First-principles data

Crystal & Space group & System & Functional & Remark & Result \\
\hline
cubic yttrium sesquioxide & - & Hf(Y) center, on the Y site with 6 O neighbours at a mean 2.28 Å, net spin 1 μB at charge 0 and 0 μB at charge -1, in a metastable form at charge -1 & DD-r2SCAN & a lower electronic state was found; such barriers missed their lab check, and real ones can be far lower & classical activation energy for electron capture at charge 0, from the CC diagram 0.07 eV; Marcus electron-capture barrier, q = 0 0.07 eV \\
GaN (gallium mononitride) & - & Beᵢ–Li(Ga), net spin 1 μB at charge +1 and 0 μB at charge 0 & r²SCAN & it has rearranged away from the named sites; the same atoms are lower as another defect; one charge would lose its carrier to a band; depends on the cell's size; such barriers missed their lab check, and real ones can be far lower & ΔEb for hole capture, q = 0 (classical, from potential energy curves along the configuration coordinate) 0.14 eV \\
monoclinic InGaZnO₄ (indium gallium zinc oxide) & P2/m & Zn(Ga)–Mg(Zn), with its cations ordered, net spin 1 μB at charge 0 and 0 μB at charge -1 & DD-r2SCAN & the carrier changes its orbital on the way; from an extrapolated curve; such barriers missed their lab check, and real ones can be far lower & ΔEb for hole capture, q = -1 (classical, from potential energy curves along the configuration coordinate) 0.02 eV \\
Si (elemental silicon) & - & Fᵢ–Ge(Si), net spin 1 μB at charge 0 and 0 μB at charge -1, in a metastable form at charge -1 & HISS & one charge is never the lowest (negative U); it has rearranged away from the named sites; the pair isn't bound at some charges; one charge would lose its carrier to a band; such barriers missed their lab check, and real ones can be far lower & classical activation energy for electron capture at charge 0, from the CC diagram 0.09 eV; Marcus electron-capture barrier, q = 0 0.09 eV \\